Q: What does r²SCAN give for Sc on Ga's site next to interstitial F in wurtzite GaN (P63mc) (net spin 1 μB at charge 0 and 0 μB at charge -1) (remark: one charge is never the lowest (negative U); such energies were too low in their lab check)?
A: The vertical optical emission energy, conduction band to defect, charge 0 before capture is 0.46 eV and the vertical optical transition energy for hole ionization at q = 0 is 1.90 eV.

Task: estimate the PBEsol ΔSCF on r2SCAN+rVV10 geometries result for a C atom (bonded to 3 H and C; one of 2 alike) of intact adsorbed Ru(EtCp)2 on pristine Cu<sub>2</sub>O(111) (coverage 0.81 per nm²) (remark: its lab check passed, but had no case like this; another termination may be more stable; the surface is metastable, as it has a lower form).
Answer: C 1s core-level binding energy (CLBE, from the surface's pre-adsorption vacuum level, aligned to one measured peak) 289.88 eV